At the r²SCAN+rVV10 level, a polar orthorhombic Hf0.5Zr0.5O2(111) thin film (space group Pca2_1) with iridium (111) top and bottom electrodes shorted together (6 cation planes thick, ordered alloy, fcc Ir strained to fit the film, abrupt single-domain model, polarization counted from cubic fluorite, with 1/2 O removed and 1/2 N added for each outermost cation at its top interface, polarized toward the top interface, at the interface that the polarization points toward) (remark: not checked against measurements) shows an areal density of N(film)–Ir(electrode) contacts of 13.3 per nm², a shortest N(film)–Ir(electrode) distance of 2.07 angstrom, an average N(film)–Ir(electrode) bond length of 2.10 angstrom, an areal density of O(film)–Ir(electrode) contacts of 2.2 per nm², a shortest O(film)–Ir(electrode) distance of 2.17 angstrom and an average O(film)–Ir(electrode) bond length of 2.17 angstrom.